Simulation summary

## thermal ALD process for MoSi2 with a MoO2Cl2 dose, then a SiH2I2 dose, on Mo/Si-terminated tetragonal MoSi2(110), doses: 10 Pa for 2 s then 100 Pa for 10 s, with 5 s purges
a mean-field microkinetic model on optB88-vdW//rev-vdW-DF2 (worse than guessing on published processes) results
remark: this model missed its lab check; some by-products' volatility is assumed; no growth of MoSi2, with solid SiO2 favoured; that may be false, as this functional puts deposition too far uphill
net GPC (Mo, 200 °C): 0.010 atoms/nm²
net GPC (Si, 200 °C): 0.020 atoms/nm²
net GPC (Mo, 300 °C): 0.00 atoms/nm²
net GPC (Si, 300 °C): 0.00 atoms/nm²
net GPC (Mo, 400 °C): 0.00 atoms/nm²
net GPC (Si, 400 °C): 0.00 atoms/nm²